r2SCAN+rVV10 predicts that the band of the O-H stretch of hydrogen-bonded OH bonded to Hf and Si (one mode per cell) at the reacting site before the step O-HfCl3* + H2 → O-HfHCl2* + HCl (earlier: HfCl4 binds at O-H and loses Cl as HCl) on SiO2(101) (α-cristobalite, 4.9 single silanols/nm²) (supercell cross-section 1.6 nm²) has an average interatomic distance in the bonds that stretch of 0.978 Å, a longitudinal Cartesian force constant between the bonded atoms of 42.9 eV/Å² and a dHB(H···O) of 2.15 Å.